{"formula": "NbTe₂", "case": "nanosheet", "xc": "GGA-PBE", "work function φ [eV]": 4.9}
{"formula": "MoReSe₄", "case": "nanosheet, ε_biax = -0.5% in plane", "xc": "GGA-PBEsol", "work function φ [eV]": 4.3}
{"formula": "C", "case": "nanosheet, ε_biax = +3% in plane", "xc": "GGA-PBEsol", "remark": "doubtful", "work function φ [eV]": 4.6}
{"formula": "HfSnSe₄", "case": "nanosheet, lattice fixed to that of HfSnS₄", "xc": "GGA-PBEsol", "work function φ [eV]": 5.7}
{"formula": "VCrI₆", "case": "nanosheet", "xc": "GGA-PBEsol", "work function φ [eV]": 5.2}
{"formula": "Fe₂SbPSe₆", "case": "nanosheet, ε_biax = +6% in plane", "xc": "revPBE", "remark": "doubtful", "work function φ [eV]": 4.4}
{"formula": "MoReS₄", "case": "nanosheet", "xc": "r²SCAN", "work function φ [eV]": 4.6}
{"formula": "ZrSnSe4", "case": "sheet, +1.6% biaxial strain in its plane", "xc": "GGA-PBE", "work function φ [eV]": 5.9}
{"formula": "Zr3Se4Te2", "case": "sheet, on the lattice of Pt3Se4Te2", "xc": "RPBE+SOC", "remark": "doubtful", "work function φ [eV]": 5.1}
{"formula": "WTe2", "case": "sheet, +1.6% biaxial strain in its plane", "xc": "GGA-PBE", "work function φ [eV]": 4.5}
{"formula": "PbHfNP", "case": "sheet, -3% biaxial strain in its plane", "xc": "DFT-LDA", "remark": "doubtful", "work function φ [eV]": 5.5}
{"formula": "TiSnSe4", "case": "sheet", "xc": "vdW-DF2", "work function φ [eV]": 6.0}